compound	case	functional	remark	result
a free-standing (010) film of 6 cation layers cut from polar orthorhombic (Pca21) HfO2	polar axis c, with 3 H2O taken up on each face per 26 Å² cell	r2SCAN+rVV10	not checked against measurements; some molecules are loosely bound and turn easily; sensitive to the arrangement of H	mean Bader charge of H2O bound to no cations (at the face with the higher vacuum level) 0.00 e
adsorbed H2O2 on bare Co(0001)	coverage 1.19 × 10¹⁴ cm⁻², molecular state	r2SCAN+rVV10	this method missed its lab check; at best metastable, as a reacted form is lower in r2SCAN+rVV10	ΔE_ads (negative means binding) -0.67 eV